Simulation summary

According to PBEsol, YAgFr2Br2Cl4 (I4/mmm, No. 139) has a conduction-band effective mass of 0.32 m_0.
At the LDA level, ordered Mg0.5Cd0.5O (R3m, No. 160) (remark: doubtful) shows a harmonic mean of the directional hole effective masses of 0.602 m_0.